Computed values

[HSE06] Au₄BP (P4/mmm): DOS near E_F (about ±0.2 eV) = 0.378 states/eV per atom
[r2SCAN+rVV10] ordered Ti₂Mo₀.₅W₀.₅C₂ (Pm), -0.75% biaxial strain in the (001) plane: DOS near E_F (about ±0.2 eV) = 0.257 states/eV per atom
[optB88-vdW] BaRh₂GaAs (I4mm), -1% biaxial strain in the (100) plane: DOS near E_F (about ±0.2 eV) = 0.324 states/eV per atom, strain-induced change in total energy = 1.613 meV atom⁻¹, half-trace of the in-plane stress tensor (compression negative) = -1.129 GPa
[v2-sregTM] CdZnOS (P4/nmm): DOS near E_F (about ±0.2 eV) = 0.214 states/eV per atom
[optB88-vdW] CdBi₄Sb₄Se (R3m): DOS near E_F (about ±0.2 eV) = 0.128 states/eV per atom
[HSE06] Hf₂Ru (P3̄m1): DOS near E_F (about ±0.2 eV) = 0.975 states/eV per atom
[PBEsol] BaMgSn (P4/nmm): DOS near E_F (about ±0.2 eV) = 0.173 states/eV per atom
[r²SCAN] SrCuSi (P4/nmm): DOS near E_F (about ±0.2 eV) = 0.443 states/eV per atom, polarization-averaged intraband plasma energy = 4.127 eV, unscreened plasma energy in the basal plane = 4.947 eV, unscreened plasma frequency along c = 1.467 eV, directionally averaged resistivity–mean free path product = 16.94 10⁻¹⁶ Ω m², basal-plane ρλ = 11.84 10⁻¹⁶ Ω m²